DFT results

diamond cubic Si (space group Fd-3m), interstitial Mo, charge +1, spin 1/2, about C3v symmetry, nucleus: Si with 4 Si at 2.34 to 2.46 Å and 1 Mo at 2.44 Å, 2.44 Å from the atom with the most spin, mean of 3 alike by DD-PBE0 on HSE06 geometries (remark: sensitive to the k-mesh; the isotropic part lacks core polarization) => A_iso(²⁹Si) 5.01 MHz, anisotropic HF interaction constant b for ²⁹Si (defined by A∥ = a + 2b) -1.89 MHz